Computed values

Y2WO6 (No. 136), strontium incorporated on the yttrium sublattice (Sr_Y), 1 in 8 / MS-PBEl (remark: doubtful: it includes the strain energy of another functional's geometry) / ΔE_sub: 4.25 eV
SnAl4O7 (No. 31), bismuth incorporated on the tin sublattice (Bi_Sn), 1 in 4 / HSE06 hybrid DFT / ΔE_sub: 2.08 eV
Ta5Al3C (No. 162), indium incorporated on the aluminum sublattice (In_Al), 1 in 18 / HSE06 hybrid DFT / ΔE_sub: 1.33 eV
Ba6Ga5N (No. 167), cadmium incorporated on the gallium sublattice (Cd_Ga) (4-fold site), 1 in 10 / PET-MAD-S 1.6 (machine-learned potential) / ΔE_sub: 0.73 eV
In6NP3As2 (No. 6), tin incorporated on the indium sublattice (Sn_In) (site 2 of 6), 1 in 12 / SCAN+rVV10 (remark: doubtful: it includes the strain energy of another functional's geometry) / ΔE_sub: 0.55 eV
HfZr3STe7 (No. 156), lutetium incorporated on the hafnium sublattice (Lu_Hf), 1 in 4 / MACE-MPA-0 (machine-learned potential) (remark: doubtful: it includes the strain energy of another functional's geometry) / ΔE_sub: -0.48 eV
fergusonite YNbO4 (No. 15), rhenium incorporated on the yttrium sublattice (Re_Y), 1 in 8 / HSE06 hybrid DFT / ΔE_sub: 10.14 eV
PtTe (No. 166), zinc incorporated on the platinum sublattice (Zn_Pt), 1 in 14 / r2SCAN+rVV10 / ΔE_sub: 0.90 eV
Zr4ZnInC2 (No. 187), gold incorporated on the zinc sublattice (Au_Zn), 1 in 4 / HSE06 hybrid DFT / ΔE_sub: -0.54 eV
Pb2AlNbO6 (No. 225), bismuth incorporated on the lead sublattice (Bi_Pb), 1 in 8 / HSE06 hybrid DFT / ΔE_sub: 1.74 eV
Hf2Nb2VC5 (No. 160), tungsten incorporated on the vanadium sublattice (W_V), 1 in 4 / PET-OMat-S (machine-learned potential) / ΔE_sub: 0.63 eV
ScAuGa (No. 187), silicon incorporated on the gallium sublattice (Si_Ga), 1 in 12 / GAM (remark: doubtful: it includes the strain energy of another functional's geometry) / ΔE_sub: 0.06 eV
tetragonal SrTiO3 (I4/mcm), Y substituting for Ti, 1 in 8 / HSE06 hybrid DFT (remark: doubtful: it includes the strain energy of another functional's geometry) / ΔE_sub: 3.68 eV
Ca2PtAu (No. 123), palladium incorporated on the gold sublattice (Pd_Au), 1 in 8 / PET-MAD-S 1.6 (machine-learned potential) / ΔE_sub: 0.27 eV
BaMg2Ag2Ga2 (No. 166), aluminum incorporated on the gallium sublattice (Al_Ga), 1 in 8 / HSE06 hybrid DFT / ΔE_sub: 0.35 eV
Cu2HgSiSeTe3 (No. 8), indium incorporated on the mercury sublattice (In_Hg), 1 in 4 / SevenNet-0 (machine-learned potential) / ΔE_sub: -0.39 eV
YRh2GaSi (No. 129), hafnium incorporated on the yttrium sublattice (Hf_Y), 1 in 8 / PET-OMat-S (machine-learned potential) / ΔE_sub: 1.00 eV
HfZrTaSi6 (No. 3), lead incorporated on the tantalum sublattice (Pb_Ta), 1 in 4 / r2SCAN meta-GGA / ΔE_sub: 4.80 eV
CaPd2Zn2 (No. 127), silver incorporated on the palladium sublattice (Ag_Pd), 1 in 12 / HSE06 hybrid DFT / ΔE_sub: 1.47 eV
Zr2SnPtSe8 (P3m1), As substituting for Se (site 3 of 8), 1 in 32 / optPBE-vdW / ΔE_sub: 1.84 eV
Pd3In (No. 221), arsenic incorporated on the indium sublattice (As_In), 1 in 8 / MACE-MPA-0 (machine-learned potential) / ΔE_sub: 0.69 eV
double perovskite Sr2AlTaO6 (Fm-3m), Sb substituting for Al, 1 in 4 / SG4 / ΔE_sub: 7.16 eV
Sc3Cu2Ga3 (No. 63), lutetium incorporated on the scandium sublattice (Lu_Sc) (next to 4 Cu, 7 Ga and 4 Sc), 1 in 18 / r2SCAN meta-GGA / ΔE_sub: 0.02 eV
MgCoGe (No. 129), rhodium incorporated on the cobalt sublattice (Rh_Co), 1 in 8 / GGA-PBEsol / ΔE_sub: -0.59 eV
Ag2HgSnSSe3 (No. 8), gallium incorporated on the mercury sublattice (Ga_Hg), 1 in 4 / HSE06 hybrid DFT (remark: doubtful: it includes the strain energy of another functional's geometry) / ΔE_sub: -0.26 eV
CaTi2O4 (No. 63), cadmium incorporated on the titanium sublattice (Cd_Ti), 1 in 12 / DFT-LDA (remark: doubtful: it includes the strain energy of another functional's geometry) / ΔE_sub: 4.90 eV
MoSi2-type Ti2Pd (No. 139), gold incorporated on the palladium sublattice (Au_Pd), 1 in 9 / r2SCAN+SOC (remark: doubtful: it includes the strain energy of another functional's geometry) / ΔE_sub: 0.28 eV
Bi2Sb2S3Te3, zirconium incorporated on the bismuth sublattice (Zr_Bi) in a sheet, 1 in 4 / PET-OMat-S (machine-learned potential) / ΔE_sub: -2.41 eV
SrSnGeO5 (C2/c), Pb substituting for Sn, 1 in 4 / r2SCAN-L (remark: doubtful: it includes the strain energy of another functional's geometry) / ΔE_sub: 2.55 eV
ZnN4H8Cl2 (No. 12), sulfur incorporated on the chlorine sublattice (S_Cl), 1 in 6 / HSE06 hybrid DFT / ΔE_sub: 3.04 eV
NbW2MoS8 (P1), Bi substituting for W (site 1 of 2), 1 in 6 / rVV10 / ΔE_sub: 4.35 eV
hexagonal PdTe, germanium incorporated on the palladium sublattice (Ge_Pd), 1 in 16 / r2SCAN+D3(BJ)-ATM (remark: doubtful) / ΔE_sub: 1.31 eV